DFT results

compound & symmetry & system & functional & remark & ionization energy [eV] & measured \\
\hline
(100) orthorhombic Cs$_2$Se$_3$ surface & Cmc2$_1$ & 12.2 Å thin film & PBE & - & 4.4 & - \\
(11$\bar{2}$0) w-BN surface & P6$_3$mc & 7.6 Å thin film & PBE & - & 6.6 & - \\
(11$\bar{2}$0) trigonal Ge$_3$Sn surface & P3m1 & 6.3-Å-thick slab passivated with hydrogen & PBE & - & 5.0 & - \\
PbSe & - & film with its surfaces parallel to the (001) planes, ~9 Å thick & LDA & - & 4.8 & - \\
Ca3S2Se & P-6m2 & (11-20) surface, 10.0 Å film & r²SCAN+rVV10 & - & 4.6 & - \\
(11$\bar{2}$0) trigonal As$_2$Ga$_3$P surface & P3m1 & 3.9 Å thin film & LDA & - & 5.4 & - \\
Al3InGa2TeSe5 & - & sheet & PBEsol & doubtful & 5.8 & - \\
CaF$_2$ & - & film with its surfaces parallel to the (010) planes, ~7 Å thick & PBEsol+D3(BJ) & - & 7.9 & - \\
BiSbSe3 & Pnma & (100) surface, 17.4 Å film & PW91 & - & 5.4 & - \\
Bi2Te2Se & R-3m & sheet, 1 layer & PBE+D3(BJ) & - & 5.4 & - \\
In3Ga2PAs4 & Imm2 & (100) surface, 6.3 Å film & PBE & - & 4.9 & - \\
1T-HfS$_2$ & P$\bar{3}$m1 & nanosheet, 3 ML & HSE06 & - & 6.9 & - \\
(0001) hexagonal Cl$_3$La surface & - & 4.4 Å thin film & PW91 & - & 8.3 & - \\
(001) orthorhombic AsCd surface & Pbca & 8.0 Å thin film & rev-vdW-DF2 & - & 4.8 & - \\
(11$\bar{2}$0) trigonal CGe$_2$Si surface & P3m1 & 7.2 Å thin film & PBE & - & 4.7 & - \\
β-GaS & - & nanosheet, 3 ML & PBE0@PBE & - & 6.6 & GaS (P63/mmc): ionisation energy 6.5 eV \\